Simulation summary

[DFT (PBEsol)] Rb2PdF3Cl in Amm2: static dielectric constant = 5.4
[PET-OMAD-S (machine-learned potential)] ordered In0.5GaAl0.5NP in No. 6: formation energy = -0.31 eV per atom
[r2SCAN meta-GGA] Ta2W3Mo4 in No. 164: resistivity at 300 K = 6.7 μΩ cm
[r2SCAN meta-GGA] KCo2P2 in No. 139 (remark: without LO-TO splitting): highest zone-center phonon frequency = 400 cm⁻¹
[HSE06 hybrid DFT] Rb2AuBr in No. 225, on the lattice of Cs2AuBr: computed band gap = 3.72 eV
[r²SCAN+D3(BJ)] ordered W0.5Mo0.5S2 in No. 8: highest zone-centre vibration of the computed cell = 459.7 cm⁻¹
[DFT (PBEsol)] AgCd2GaS4 in No. 121: mean electron effective mass = 0.12 electron masses
[DFT-LDA] Be3ZnSe4 in No. 215, at 12 GPa: volume = 15.7 Å³ per atom
[MACE-MPA-0 (machine-learned potential)] ordered In0.5Al0.5P0.25Sb0.75 in No. 160: bulk modulus = 49 GPa
[HSE06 hybrid DFT] InAu2Sb in No. 6, -0.75% uniaxial strain along [010] (remark: doubtful: it relaxed to a cell whose proportions differ from the given one's by over 8%): volume = 21.9 Å³ per atom
[r²SCAN+rVV10] Cs2KRuH6 in No. 225 (remark: doubtful: the run may have ended in a false, metastable or unconverged electronic or spin state): computed band gap = 0.00 eV
[r2SCAN meta-GGA] CdHg2S3 in No. 36: mean electron effective mass = 0.06 electron masses
[r2SCAN meta-GGA] AgSeO4 in P-1, on the lattice of AgSO4: mean distance to the nearest neighbour = 1.726 Å, mean distance from the Se site to its 4 nearest neighbours = 1.650 Å
[r²SCAN+D3(BJ)] LaSeBr in No. 129: lowest optical phonon at the zone centre (negative if imaginary) = 61.24 cm⁻¹
[DFT-LDA] AlSbO4 in P21/c (remark: doubtful: it includes the strain energy of another functional's geometry): formation energy = -2.47 eV per atom
[r2SCAN meta-GGA] ZrTiCu in P4/nmm: formation energy = -0.12 eV per atom
[HSE06 hybrid DFT] GaSb (gallium antimonide), at 3 GPa: computed smallest direct gap = 1.220 eV [measured: GaSb (zinc-blende, F-43m) at ambient pressure: band gap 0.68 eV (direct)]
[DFT (PBEsol)] Na2CuTaS4 in No. 121: mean electron effective mass = 0.76 electron masses
[DFT (PBEsol)] CuScSe2 in No. 123: resistivity times mean free path, ρλ (mean over directions) = 20.45 10⁻¹⁶ Ω m², resistivity times mean free path, ρλ (in the basal plane) = 20.05 10⁻¹⁶ Ω m², resistivity times mean free path, ρλ (along c) = 21.30 10⁻¹⁶ Ω m², Poisson's ratio (Hill average) = 0.341, longitudinal speed of sound in a polycrystal = 4.740 km/s, transverse speed of sound in a polycrystal = 2.328 km/s
[r2SCAN meta-GGA] Al4NP2Bi in No. 115: density = 4.179 g/cm³, mean distance to the nearest neighbour = 2.279 Å, lattice constant a = 3.840 Å, lattice constant c = 10.59 Å, mean distance from the Bi site to its 4 nearest neighbours = 2.632 Å
[r2SCAN meta-GGA] Sc2ZnTiO6 in No. 148: static dielectric constant = 32.4
[N12] CaCd4Zn2 in No. 139: volume = 20.6 Å³ per atom
[r2SCAN meta-GGA] MgZrRu4 in No. 216: lowest optical phonon at the zone centre (negative if imaginary) = 57.72 cm⁻¹
[r²SCAN+D3(BJ)] InGaS2Se in No. 36: lattice constant a = 3.846 Å, lattice constant b = 19.53 Å, lattice constant c = 6.212 Å, density = 4.663 g/cm³, mean distance to the nearest neighbour = 2.352 Å, shortest distance from S to its first shell of neighbours = 2.230 Å